DFT results

GGA-PBEsol predicts that Ba2SrSO6 (space group #225) (P = 4.5 GPa) has a static εr of 15. r²SCAN predicts that MgGa2SiN4 (space group #121) has a static εr of 9. GGA-PBEsol gives AlBiO3 (space group #12) a static εr of 21. In experiments on AlBiO3 (rhombohedral, R3c), the static permittivity is 94.2 (ceramic, 298 K). GGA-PBEsol gives NaCaLuH6 (space group P-6) (-1.5% biaxial strain in the (0001) plane) a static εr of 11.